Calculated properties

r2SCAN-D4//ωB97X-D3(BJ) run on gas-phase dissociative electron attachment e⁻ + AlMe3(CO) → AlMe3⁻ + CO (remark: not checked against measurements) finished: thermodynamic threshold (T = 0 K) = 0.32 eV
r2SCAN-D4//ωB97X-D3(BJ) run on the gas-phase ion-pair formation e⁻ + ZrCl2(NEt2) → ZrCl(NEt2)⁺ (rearranged) + Cl⁻ + e⁻ (remark: not checked against measurements) finished: thermodynamic threshold (T = 0 K) = 7.58 eV
CCSD(T)//ωB97X-D3(BJ) run on ionizing collision of an electron with a free CBrI2 molecule producing CBrI + I⁺ + 2e (remark: not checked against measurements) finished: thermodynamic threshold (T = 0 K) = 11.99 eV
B2GP-PLYP-D3(BJ)//ωB97X-D3(BJ) run on dissociative attachment process e + OsO4 → O⁻ + OsO3 in the gas phase (remark: not checked against measurements) finished: thermodynamic threshold (T = 0 K) = 3.43 eV